Within RPBE//rev-vdW-DF2, atomic H adsorbed on Al-terminated γ-TiAl(110) precovered with 21.2 F per nm² (supercell area of 1.37 nm²) (remark: the same calculation in rev-vdW-DF2 missed its lab check on clean surfaces; the surface itself rearranges; the layer rearranges into a lower form than its reference; an adsorbed state may be short-lived; may include a further rebuilding of the surface; the layer is metastable) is found to have a formation energy referenced to gas-phase H2 of 0.27 eV and a change in adsorption energy relative to the clean surface (positive = weaker binding) of 0.68 eV.